| formula | system | theory | remark | shortest H–Co distance between the molecule and the surface (H in the molecule, Co in the surface) [Å] | adsorbate net charge from Bader analysis [e] |
|---|---|---|---|---|---|
| native oxide of Co metal (wurtzite CoO(0001) model, 5.7 bridging OH groups per nm²) | H2 adsorbed on a full inhibitor layer of ethanol (bound by EtOH + OH* → C2H5O* + H2O; 5.7 per nm²), 1.40 nm² cell | r2SCAN+rVV10 | includes a rearrangement of the surface; the reference surface relaxed to a lower form | 2.70 | -0.01 |